Computed values

vdW-DF2 predicts that the Zn$_2$NiCo (110) surface (Fm$\bar{3}$m) (6.0 Å thick film) has a work function φ of 4.39 eV.